DFT results

delafossite AuAlO2 (R-3m, rhombohedral); PBE; formation energy: -1.89 eV per atom
trigonal PbGaSnH (P3m1, trigonal); PBE (remark: doubtful); lowest optical phonon at the zone centre (negative if imaginary): -67.46 cm⁻¹